Simulation summary

Crystal  Symmetry  Theory  Result
ScCu2GaO4  P-3m1  WC  conduction-band effective mass 0.46 m₀
wurtzite InP  P63mc  GFN1-xTB (tight binding)  lowest zone-center optical phonon frequency (negative if imaginary) 46.34 cm^-1